Computed values

ωB97M-V//r2SCAN+rVV10 gives the reaction SiH2CH3* + H* → SiH2* + CH4(g) (elimination from an adsorbed fragment; the group's CH3 leaves with the other site's H) at neighbouring atoms of two dimers in one row (Si-SiH2CH3 and Si-H) on otherwise H-terminated Si(001)-(2×1) (2.36 nm² simulation cell) (remark: not checked against measurements) an activation energy of 3.07 eV. r2SCAN+rVV10 gives the reaction N-H* + hexyne → N-(hexyne·H)* (hexyne = 3-hexyne) on AlN(0001) with 3/4 ML NH2 and 1/4 ML NH3 on the top-layer Al atoms (1.00 nm² periodic slab model) (remark: this method missed its lab check on barriers; a higher saddle may lie on the way; a lower path may exist; the polar slab has an unscreened field) an ETS − EIS, with the adsorbed state as initial state (IS) of 1.91 eV and a transition-state energy relative to the separated reactants of 1.37 eV. HSE06-D3(BJ)//r2SCAN+rVV10 predicts that the etch step (*O)3Si(OH) + FNO(g) → (*O)3SiF + OH(NO)(g) (FNO replacing OH) on α-cristobalite SiO2(101) with 4.9 ≡Si-OH per nm² (one OH per surface Si bearing it) (in-plane supercell area: 1.63 nm2) (remark: r2SCAN+rVV10 missed its lab check on barriers; a lower path may exist) has a forward activation barrier starting from the adsorbed reactant of 0.78 eV, a transition-state energy relative to the separated reactants of 0.40 eV, a backward barrier from the adsorbed product state of 1.30 eV and an overall barrier including desorption (largest rise from any state to a later one) of 0.78 eV. RPBE//r2SCAN+rVV10 gives the reaction Hf(OtBu)4 → C16H35HfO4* + H* (by C-H scission; Hf(OtBu)4 = tetrakis(tert-butoxo)hafnium) on bare W(110) (1.48 nm² cell) (remark: r2SCAN+rVV10 missed its lab check on barriers) an ETS − EIS, with the adsorbed state as initial state (IS) of 0.51 eV and a transition-state energy relative to the separated reactants of 2.23 eV. HSE06-D3(BJ)//r2SCAN+rVV10 predicts that the reaction Br* + H* → HBr(g) (recombinative desorption) at the two atoms of one dimer (Ge-Br and Ge-H) on otherwise adsorbate-free Si(001)-(2×1) (2.36 nm² simulation cell) (remark: r2SCAN+rVV10 missed its lab check on barriers; no saddle was found) has an activation energy of 2.17 eV. rev-vdW-DF2//r2SCAN+rVV10 predicts that the reaction [CH3O]* + Hf(NMe2)4 → NMe2* + [CH3O]Hf(NMe2)3 (Hf(NMe2)4 = tetrakis(dimethylamido)hafnium) at a full inhibitor layer of trimethoxy(propyl)silane (bound by Si(nPr)(OMe)3 → SiC5H13O2* + CH3O*; 1.7 per nm²) on bare TiN(100) (1.78 nm² cell) (remark: not checked against measurements; an unconfirmed saddle; its electronic state is in doubt) has an ETS − EIS, with the adsorbed state as initial state (IS) of 1.23 eV. ωB97M-V//r2SCAN+rVV10 predicts that the reaction C5H7O2* + H* → Hacac at a full inhibitor layer of acetylacetone (enol) (bound by Hacac + OH* → C5H7O2* + H2O; 3.3 per nm²) on amorphous HfO2 with 6.7 OH per nm² (1.19 nm² cell) (remark: r2SCAN+rVV10 missed its lab check on layers' densities and losses; one patch of a glass that a learned potential made) has an activation barrier of 1.68 eV, a reaction energy with products adsorbed of 1.26 eV, an energy of reaction to the separated products of 2.98 eV and a desorption energy of the gaseous by-product of 1.73 eV. r2SCAN on r2SCAN+rVV10 geometries gives the reaction Si-O + HF → Si-F + H-O of one molecule with one Si-O bond in amorphous SiOCN containing 11 atomic percent hydrogen (modeled as Si40O40N18C10H14) (for the bond with the lowest-energy transition state found) (remark: barely checked against measurements; the glass is a bond-switching model; probably about 0.2 eV too low, to judge by coupled cluster on molecules) an energy barrier relative to the most stable pre-reaction complex at the bond of 0.74 eV. ωB97M-V//r2SCAN+rVV10 gives the reaction O-H* + Mo(NtBu)2(NMe2)2 → O-Mo(NtBu)2(NMe2)* + HNMe2 (first ligand exchange) on hydroxylated alpha-Al2O3 (0001) surface with 15.3 bridging OH groups per square nanometre (1.37 nm² simulation cell) (remark: r2SCAN+rVV10 missed its lab check on barriers) a surface reaction barrier from the adsorbed reactant, E_act of 0.92 eV and a transition-state energy relative to the separated reactants of -0.19 eV. ωB97M-V//r2SCAN+rVV10 predicts that the ligand transfer F* + TiCl4 → Cl* + TiFCl3, which hands Cl to a top Al atom (originally bonded to 5 F) on α-AlF3 (11-20) surface (in-plane supercell area: 1.39 nm2) (remark: r2SCAN+rVV10 missed its lab check on barriers; a higher saddle may lie on the way; a ligand has nearly transferred in the adsorbed state; a lower path may exist) has a forward activation barrier starting from the adsorbed reactant of 0.39 eV. HSE06-D3(BJ)//r2SCAN+rVV10 predicts that the reaction C2H5S2* → C2H4S + S* + H* at a full inhibitor layer of 1,2-ethanedithiol (bound by ethanedithiol + NH2* → C2H5S2* + NH3; 3.4 per nm²) on amorphous Si3N4 with surface densities of 4.3 NH2 and 4.3 NH per nm² (1.16 nm² periodic slab model) (remark: r2SCAN+rVV10 missed its lab check on layers' densities and losses; its edge-sharing tetrahedra may be unusually reactive; one patch of a glass that a learned potential made; other bonds change too; the reference surface relaxed to a lower form; the slab has a lower form) has an activation barrier of 2.28 eV, a reaction energy with products adsorbed of 1.02 eV, an energy of reaction to the separated products of 1.68 eV and a desorption energy of the gaseous by-product of 0.66 eV. RPBE//r2SCAN+rVV10 gives the reaction AlH3(NMe3) → AlH2(NMe3)* + H* (AlH3(NMe3) = trihydrido(trimethylamine)aluminium) on bare Ru(0001) (1.01 nm² cell) (remark: r2SCAN+rVV10 missed its lab check on barriers) an ETS − EIS, with the adsorbed state as initial state (IS) of 0.11 eV and a transition-state energy relative to the separated reactants of -2.84 eV. ωB97M-V//r2SCAN+rVV10 predicts that the etch step *OH + *OH → *O + H2O(g) (H2O forming from OH and a neighbouring OH; once the site has reacted with 2 HCl) on bare anatase TiO2(101) (in-plane supercell area: 1.16 nm2) (remark: not checked against measurements; the initial surface may have a lower form) has an activation energy of 0.97 eV. ωB97M-V//r2SCAN+rVV10 gives the reaction SiCl4 → SiCl3* + Cl* on a-Si2N2O with mixed termination (1.7 NH2 + 3.4 OH + 3.4 NH per nm²) (1.18 nm² periodic slab model) (remark: r2SCAN+rVV10 missed its lab check on barriers; its edge-sharing tetrahedra may be unusually reactive; one patch of a glass that a learned potential made; the slab has a lower form) an ETS − EIS, with the adsorbed state as initial state (IS) of 0.74 eV and a transition-state energy relative to the separated reactants of 0.25 eV. rev-vdW-DF2//r2SCAN+rVV10 gives the reaction Ge-H* + MoO2Cl2 → Ge-Cl* + MoHO2Cl (ligand's swap with surface hydrogen) on H-saturated Ge(100)-(2×1) dimer surface, one H per dimer atom (1.28 nm² simulation cell) (remark: not checked against measurements) a surface reaction barrier from the adsorbed reactant, E_act of 0.76 eV, a transition-state energy relative to the separated reactants of 0.38 eV, a backward barrier from the adsorbed products of 0.17 eV and an overall energy barrier including desorption (largest rise from any state to a later one) of 0.99 eV.